Calculated properties

## Zn3GeO4 in R3m, neutral Li interstitial, 32-atom cell, from the pure elements
rev-vdW-DF2 results
remark: doubtful: the cells may differ in a second way, such as a distortion that only some of them made, so their differences needn't come from the stated change
E$_{form}$: -2.53 eV